Crystal & Symmetry & System & Theory & Remark & Net spin on the atom (in its Voronoi cell) [electrons] \\
\hline
monoclinic HfO2 & P21/c & Mo on Hf's site, charge +1, spin 1/2, about C1 symmetry, nucleus: Mo with 7 O at 1.89 to 2.26 Å, part of the defect and with the most spin & r²SCAN on HSE06 geometries & - & 0.815 \\
α-quartz SiO2 & - & pair made of C replacing O and Cu at an interstitial site (C_O–Cu_i), charge +1, spin 1, about C1 symmetry, nucleus: Si with 3 O at 1.61 to 1.62 Å and 1 C at 1.79 Å, 1.79 Å from the atom with the most spin & PBEsol on HSE06 geometries & the ground state is unsure & 0.036 \\
4H-SiC & - & Mg replacing Si (Mg_Si), 4H polytype, charge -1, spin 1/2, on the quasi-cubic site of Si, about Cs symmetry, nucleus: C with 4 Si at 1.88 to 1.90 Å, 2.88 Å from the atom with the most spin, mean of 2 alike & r²SCAN on HSE06 geometries & - & 0.063 \\
Si-I & - & pair made of a substitutional Au dopant and F at an interstitial site (Au_Si–F_i), charge -1, spin 1/2, about Cs symmetry, nucleus: Si with 4 Si at 2.34 to 2.36 Å, 7.75 Å from the atom with the most spin, mean of 2 alike & DD-PBE0 on HSE06 geometries & sensitive to the k-mesh & 0.018 \\